Calculated properties

According to HSEsol, the complex formed by substitutional Na on the Mg site and substitutional Na on the Mg site in rock-salt MgO (global-minimum configuration found for each charge state) (remark: not checked against measurements) has a transition level above valence band (0/-1) of 0.50 eV, a pressure coefficient of the transition level's height above the valence band (0/-1) of -1 meV/GPa and a pressure coefficient of the transition level's depth below the conduction band (0/-1) of 64 meV/GPa.

At the DFT (r2SCAN) level, a Zn atom (bonded to 3 O; 3.83 Å from the defect) at an O vacancy (charge +2; the missing O was bonded to 1 In and 2 Zn; nearest metals Zn at 2.0 Å, Zn at 2.1 Å, In at 2.2 Å, Zn at 3.4 Å and Zn at 3.6 Å) in a-In-Zn-O (cation ratio In:Zn = 1:1) (remark: not checked against measurements; a learned potential made the glass; without the cell's charged background, about 0.2 eV higher per unit of positive charge; with the core hole its sign may differ) shows an initial-state Zn 1s binding-energy shift (relative to its element's mean in the defect-free film) of 0.78 eV and an initial-state Zn 1s binding-energy shift (relative to the same atom without the defect) of 0.18 eV.